First-principles data

Within PBE0-D3(BJ)//ωB97X-D3(BJ), the gas-phase dissociative electron attachment e⁻ + AlCl2(OPh) → AlCl2⁻ + OPh (remark: not checked against measurements) is found to have a thermodynamic energy threshold E_thr at 0 K of 1.64 eV.
the gas-phase dissociative electron attachment e⁻ + RhCp(NMe3) → RhCp⁻ + NMe3 was studied in B2GP-PLYP-D3(BJ)//ωB97X-D3(BJ) (remark: not checked against measurements), where its thermodynamic energy threshold E_thr at 0 K equals 0.64 eV.
the gas-phase ion-pair formation e⁻ + PCl2(OSiMe3) → PCl2⁻ + OSiMe3⁺ (rearranged) + e⁻ was studied in r2SCAN-D4//ωB97X-D3(BJ) (remark: not checked against measurements), where its thermodynamic energy threshold E_thr at 0 K equals 8.87 eV.
the gas-phase dissociative electron attachment e⁻ + GeF(NH2)2 → Ge(NH2)2 + F⁻ was studied in B2GP-PLYP-D3(BJ)//ωB97X-D3(BJ) (remark: not checked against measurements), where its thermodynamic energy threshold E_thr at 0 K equals -0.09 eV.
the gas-phase dissociative electron attachment e⁻ + SO2H2 → HSO2⁻ + H was studied in ωB97M-V//ωB97X-D3(BJ) (remark: not checked against measurements), where its thermodynamic energy threshold E_thr at 0 K equals 0.36 eV.
the gas-phase dissociative ionization e⁻ + TaO2H → Ta(O)H + O⁺ + 2 e⁻ was studied in r2SCAN-D4//ωB97X-D3(BJ) (remark: not checked against measurements; a ground state's spin is unsure), where its thermodynamic energy threshold E_thr at 0 K equals 20.99 eV.
the gas-phase dissociative ionization e⁻ + InMe2(OSiH3) → InMe(OSiH3)⁺ + CH3 + 2 e⁻ was studied in CCSD(T)//ωB97X-D3(BJ) (remark: not checked against measurements), where its thermodynamic energy threshold E_thr at 0 K equals 9.42 eV.
Within ωB97M-V//ωB97X-D3(BJ), the H⁻ + WH⁺ ion-pair channel of gas-phase WH2 under electron impact (remark: not checked against measurements) is found to have a thermodynamic energy threshold E_thr at 0 K of 10.07 eV.
Within ωB97M-V//ωB97X-D3(BJ), the gas-phase dissociative ionization e⁻ + SiH2(OSiMe3) → SiH2⁺ + OSiMe3 + 2 e⁻ (remark: not checked against measurements) is found to have a thermodynamic energy threshold E_thr at 0 K of 13.40 eV.
the gas-phase dissociative electron attachment e⁻ + RuEt → Ru⁻ + C2H5 was studied in r2SCAN-D4//ωB97X-D3(BJ) (remark: not checked against measurements; a species has a lower, rearranged form; an atom's spin-orbit lowering may be too small), where its thermodynamic energy threshold E_thr at 0 K equals 1.25 eV.
the gas-phase ion-pair formation e⁻ + Hf(NEt2) → Hf⁺ + NEt2⁻ + e⁻ was studied in r2SCAN-D4//ωB97X-D3(BJ) (remark: not checked against measurements; an atom's spin-orbit lowering may be too small), where its thermodynamic energy threshold E_thr at 0 K equals 9.75 eV.
the gas-phase ion-pair formation e⁻ + SiCpMe3 → SiCpMe2⁺ + CH3⁻ + e⁻ was studied in B2GP-PLYP-D3(BJ)//ωB97X-D3(BJ) (remark: not checked against measurements), where its thermodynamic energy threshold E_thr at 0 K equals 9.36 eV.
the gas-phase dissociative ionization e⁻ + BH(OtBu) → B(OtBu)⁺ (as loosely held pieces) + H + 2 e⁻ was studied in CCSD(T)//ωB97X-D3(BJ) (remark: not checked against measurements), where its thermodynamic energy threshold E_thr at 0 K equals 10.54 eV.
Within PBE0-D3(BJ)//ωB97X-D3(BJ), the gas-phase EI fragmentation InCl2(OSiH3) + e⁻ → [InCl(OSiH3)]⁺ + Cl + 2e⁻ (remark: not checked against measurements) is found to have a thermodynamic energy threshold E_thr at 0 K of 11.53 eV.
Within B2GP-PLYP-D3(BJ)//ωB97X-D3(BJ), the ionizing collision of an electron with a free GeH2(PH3) molecule producing GeH(PH3) + H⁺ + 2e (remark: not checked against measurements) is found to have a thermodynamic energy threshold E_thr at 0 K of 16.43 eV.
Within r2SCAN-D4//ωB97X-D3(BJ), dissociative electron attachment to gas-phase GeClI3 yielding GeClI2⁻ + I (remark: not checked against measurements) is found to have a thermodynamic energy threshold E_thr at 0 K of -1.42 eV.
the gas-phase dissociative electron attachment e⁻ + GaMe(NMe2)2 → GaMe(NMe2) + NMe2⁻ was studied in r2SCAN-D4//ωB97X-D3(BJ) (remark: not checked against measurements), where its thermodynamic energy threshold E_thr at 0 K equals 2.51 eV.
Within CCSD(T)//ωB97X-D3(BJ), the gas-phase dissociative electron attachment e⁻ + GeH2(NH2) → GeH2⁻ + NH2 (remark: not checked against measurements) is found to have a thermodynamic energy threshold E_thr at 0 K of 1.46 eV.
the gas-phase dissociative ionization e⁻ + IrMe(CO)3 → IrMe(CO)2⁺ + CO + 2 e⁻ was studied in ωB97M-V//ωB97X-D3(BJ) (remark: not checked against measurements; far from the other functionals), where its thermodynamic energy threshold E_thr at 0 K equals 9.70 eV.
Within PBE0-D3(BJ)//ωB97X-D3(BJ), the gas-phase dissociative electron attachment e⁻ + SnH2I → SnH2⁻ + I (remark: not checked against measurements) is found to have a thermodynamic energy threshold E_thr at 0 K of 0.62 eV.
the gas-phase dissociative electron attachment e⁻ + WCl5(OEt) → WCl5⁻ + OEt was studied in ωB97M-V//ωB97X-D3(BJ) (remark: not checked against measurements; far from the other functionals; a structure keeps a stray imaginary mode), where its thermodynamic energy threshold E_thr at 0 K equals -0.99 eV.
the F⁻ + SrF⁺ ion-pair channel of gas-phase SrF2 under electron impact was studied in PBE0-D3(BJ)//ωB97X-D3(BJ) (remark: not checked against measurements), where its thermodynamic energy threshold E_thr at 0 K equals 7.92 eV.
SnCl3⁻ formation through loss of neutral SiCl3 in DEA to gaseous Sn(SiCl3)Cl3 was studied in r2SCAN-D4//ωB97X-D3(BJ) (remark: not checked against measurements), where its thermodynamic energy threshold E_thr at 0 K equals -1.63 eV.
C2F5⁻ formation through loss of neutral CF3 in DEA to gaseous C3F8 (parent molecule: octafluoropropane) was studied in ωB97M-V//ωB97X-D3(BJ) (remark: not checked against measurements), where its thermodynamic energy threshold E_thr at 0 K equals 2.07 eV.
gas-phase CF3⁺ production via e⁻ + CF3CHF → CF3⁺ + CHF + 2e⁻ (parent molecule: 1,2,2,2-tetrafluoroethyl radical) was studied in B2GP-PLYP-D3(BJ)//ωB97X-D3(BJ) (remark: not checked against measurements), where its thermodynamic energy threshold E_thr at 0 K equals 12.98 eV.
Within ωB97M-V//ωB97X-D3(BJ), the gas-phase dissociative electron attachment e⁻ + MoCl5(NMe3) → MoCl5⁻ + NMe3 (remark: not checked against measurements) is found to have a thermodynamic energy threshold E_thr at 0 K of -3.50 eV.
the I⁻ + GeI2⁺ ion-pair channel of gas-phase GeI3 under electron impact was studied in PBE0-D3(BJ)//ωB97X-D3(BJ) (remark: not checked against measurements), where its thermodynamic energy threshold E_thr at 0 K equals 7.10 eV.
Within r2SCAN-D4//ωB97X-D3(BJ), the gas-phase dissociative electron attachment e⁻ + CrO2Br2 → CrOBr2 + O⁻ (remark: not checked against measurements; the double hybrid and the other functionals disagree) is found to have a thermodynamic energy threshold E_thr at 0 K of 3.24 eV.
the gas-phase dissociative ionization e⁻ + ZnMe(hfac) → ZnMe⁺ + hfac + 2 e⁻ (hfac: hexafluoroacetylacetonato) was studied in ωB97M-V//ωB97X-D3(BJ) (remark: not checked against measurements), where its thermodynamic energy threshold E_thr at 0 K equals 11.71 eV.
the dissociative attachment process e + H2S2 → SH + SH⁻ in the gas phase (parent molecule: disulfane) was studied in PBE0-D3(BJ)//ωB97X-D3(BJ) (remark: not checked against measurements), where its thermodynamic energy threshold E_thr at 0 K equals 0.52 eV.
the gas-phase dissociative ionization e⁻ + TaCl4(NEt2) → TaCl4 + NEt2⁺ (rearranged) + 2 e⁻ was studied in B2GP-PLYP-D3(BJ)//ωB97X-D3(BJ) (remark: not checked against measurements), where its thermodynamic energy threshold E_thr at 0 K equals 8.63 eV.
Within PBE0-D3(BJ)//ωB97X-D3(BJ), the gas-phase dissociative electron attachment e⁻ + SeF4 → SeF3⁻ + F (remark: not checked against measurements) is found to have a thermodynamic energy threshold E_thr at 0 K of 0.69 eV.